Simulation summary

| Compound | Case | Theory | Remark | Reactive adsorption energy relative to the gas-phase molecule (negative = exothermic) [eV] |
|---|---|---|---|---|
| H2O2 adsorbed on a bare GaAs(110) slab | coverage 0.74 per nm², reacted: split into OH2 (on Ga) and O (on As and Ga), 1 O-O and 1 O-H bonds opened and 1 O-H bond formed | HSE06-D3//r²SCAN+rVV10 | the same calculation in r2SCAN+rVV10 missed its lab check; other products may be lower | -3.48 |
| H2O2 + clean bixbyite In2O3(111) system | coverage 0.56 per nm², reacted: split into O2H (on In) and H (on O), 1 O-H bond opened | HSE06-D3//r²SCAN+rVV10 | other products may be lower | -2.01 |
| NH2 on 1 ML H-capped Ge(111) (one H atop each top Ge) | coverage 0.80 per nm², reacted: NH3 (with H from the surface, unbound) | rev-vdW-DF2//r²SCAN+rVV10 | not checked against measurements; other products may be lower | -2.09 |
| WF6 adsorbed on bare WC(0001), ending in W | coverage 1.14 per nm², reacted: split into WF4 (on W) and 2 × F (on W), 2 W-F bonds opened | vdW-DF2 | the same calculation in r2SCAN+rVV10 missed its lab check; other products may be lower | -2.71 |
| PH3 adsorbed on a bare IrO2(110) slab | coverage 0.83 per nm², reacted: split into PH2 (on Ir and O) and H (on Ir), 1 P-H bond opened | r²SCAN+rVV10 | this method missed its lab check; the thin slab distorts; other products may be lower | -2.83 |
| Cl2 adsorbed on bare Pt(111) | coverage 0.94 per nm², reacted: split into 2 × Cl (on Pt), 1 Cl-Cl bond opened | RPBE | the same calculation in r2SCAN+rVV10 missed its lab check | -1.88 |
| (dimethylamino)silane (DMAS) adsorbed on the bare RuO2(110) surface | coverage 0.85 per nm², reacted: split into SiC2H7N (on O and Ru), H (on O) and H (on Ru), 2 Si-H bonds opened | rev-vdW-DF2 | the same calculation in r2SCAN+rVV10 missed its lab check; other products may be lower | -4.39 |
| SiMe2Cl2 adsorbed on bare monoclinic HfO2(-111) | coverage 0.76 per nm², reacted: split into SiC2H6Cl (on Hf and O) and Cl (on Hf), 1 Si-Cl bond opened | rev-vdW-DF2//r²SCAN+rVV10 | not checked against measurements; other products may be lower | -2.41 |
| B2H6 over fluorinated c-Y2O3(111) (bixbyite, 3.1 F_br per nm²) | coverage 0.52 per nm², reacted: 1 of its B on 1 O and 1 Y, 1 of its B on 1 Y, 2 of its H on 1 Y, rearranged, and in the adsorbate 1 B-H bond opened | rev-vdW-DF2//r²SCAN+rVV10 | not checked against measurements; other products may be lower | -1.72 |
| GaEt3 adsorbed on fluorinated rutile SnO2(110), with 4.7 terminal F and 4.7 bridging F per nm² | coverage 0.78 per nm², reacted: split into GaC4H10 (on F) and C2H5 (on F), 1 Ga-C bond opened | RPBE-D3//r²SCAN+rVV10 | not checked against measurements; electrons probably enter the slab's conduction band, so it's sensitive to the cell and method; depends on the slab's thickness; other products may be lower | -2.87 |
| O3 adsorbed on α-cristobalite SiO2(101) with 4.9 Cl per nm² | coverage 0.61 per nm², reacted: O3Cl (with Cl from the surface, on Si) | r²SCAN+rVV10 | not checked against measurements; other products may be lower | -0.51 |
| atomic N adsorbed on fluorinated rutile GeO2(110) with 5.6 terminal and 5.6 bridging F per nm² | coverage 0.93 per nm², reacted: NF (with F from the surface, on Ge) | r²SCAN+rVV10 | not checked against measurements; depends on the slab's thickness; other products may be lower | -0.39 |
| B2H6 adsorbed on bare hexagonal La2O3(0001) | coverage 0.83 per nm², reacted: 1 of its B on 1 O, 3 of its H on 1 La, 1 of its B on 1 La, rearranged, and in the adsorbate 1 B-H bond opened | ωB97M-V//r²SCAN+rVV10 | not checked against measurements; other products may be lower | -1.80 |
| CO2 adsorbed on the clean Ta(110) surface | coverage 0.81 per nm², reacted: split into CO (on Ta) and O (on Ta), 1 C-O bond opened | vdW-DF2 | the same calculation in r2SCAN+rVV10 missed its lab check; other products may be lower | -4.20 |
| MoO2Cl2 adsorbed on Si(100)-(2×1), with one Br on each dimer atom | coverage 0.85 per nm², reacted: MoO2Cl2Br (with Br from the surface, on Si) | HSE06-D3//r²SCAN+rVV10 | not checked against measurements; other products may be lower | -0.51 |
| SiMe3(NMe2) adsorbed on bare tetragonal W2N(001), of the β-Mo2N type | coverage 0.68 per nm², reacted: split into SiC4H12N (on W) and CH3 (on W), 1 Si-C bond opened | vdW-DF2 | the same calculation in r2SCAN+rVV10 missed its lab check; the surface is metastable, as it has a lower form; other products may be lower | -1.94 |
| Ti(OiPr)4 adsorbed on bare rutile TiO2(110) | coverage 0.65 per nm², reacted: split into TiC9H21O3 (on O and Ti) and C3H7O (on Ti), 1 Ti-O bond opened | r²SCAN+rVV10 | not checked against measurements; depends on the slab's thickness; other products may be lower | -3.27 |
| dimethylaminosilane on a clean copper (110) surface | coverage 0.93 per nm², reacted: split into SiC2H8N (on Cu) and H (on Cu), 1 Si-H bond opened | r²SCAN+rVV10 | this method missed its lab check; other products may be lower | -2.16 |
| SiH2I2 adsorbed on a bare AlN(10-10) slab | coverage 1.08 per nm², reacted: split into SiH2I (on Al and N) and I (on Al), 1 I-Si bond opened | ωB97M-V//r²SCAN+rVV10 | not checked against measurements; other products may be lower | -4.08 |
| CoCp2 adsorbed on bare β-Ga2O3(010) | coverage 0.73 per nm², reacted: split into CoC5H5 (on O) and C5H5 (on Ga), 5 Co-C bonds opened | HSE06-D3//r²SCAN+rVV10 | not checked against measurements; the surface is metastable, as it has a lower form; other products may be lower | -2.44 |
| AlMe2(OiPr) adsorbed on bare θ-TaN(0001), ending in Ta | coverage 1.12 per nm², reacted: split into AlC5H12O (on Ta) and H (on Ta), 1 C-H bond opened | rev-vdW-DF2 | the same calculation in r2SCAN+rVV10 missed its lab check; counts from the monomer, though the vapour can be largely dimers; the surface is metastable, as it has a lower form; other products may be lower | -4.80 |
| MeOH adsorbed on GaN(0001), with three Cl for every four top Ga atoms | coverage 0.95 per nm², reacted: its O on 1 Ga, Cl came loose from the slab, and in the surface 6 Ga-Cl bonds opened and 2 Ga-Cl bonds formed | ωB97M-V//r²SCAN+rVV10 | not checked against measurements; the slab has an unscreened polarization field; other products may be lower | -0.84 |
| GaMe3 adsorbed on bare 4H-SiC(11-20) | coverage 0.93 per nm², reacted: split into GaC2H6 (on C) and CH3 (on Si), 1 Ga-C bond opened | HSE06-D3//r²SCAN+rVV10 | the same calculation in r2SCAN+rVV10 missed its lab check; other products may be lower | -3.58 |
| WF6 adsorbed on chlorinated α-Al2O3(0001), with 5.1 terminal Cl and 5.1 bridging OH per nm² | coverage 0.73 per nm², reacted: WF6Cl (with Cl from the surface, on Al) | HSE06-D3//r²SCAN+rVV10 | not checked against measurements; other products may be lower | -0.41 |
| GaEt3 adsorbed on bare β-Si3N4(0001) | coverage 0.67 per nm², reacted: split into GaC2H5 (on N) and 2 × C2H5 (on Si), 2 Ga-C bonds opened | rev-vdW-DF2//r²SCAN+rVV10 | not checked against measurements; the surface is metastable, as it has a lower form; other products may be lower | -5.22 |
| SiMe3Cl adsorbed on hydroxylated monoclinic ZrO2(001), with 7.5 bridging OH per nm² | coverage 0.93 per nm², reacted: split into SiC3H9 (on O) and Cl (on Zr), 1 Si-Cl bond opened | ωB97M-V//r²SCAN+rVV10 | not checked against measurements; other products may be lower | -1.45 |
| AlMe2(OiPr) adsorbed on W(110), with half a layer of O in threefold hollows (2×1) | coverage 0.88 per nm², reacted: split into AlC4H10O (on O and W) and CH3 (on W), 1 Al-C bond opened | vdW-DF2 | not checked against measurements; counts from the monomer, though the vapour can be largely dimers; other products may be lower | -1.85 |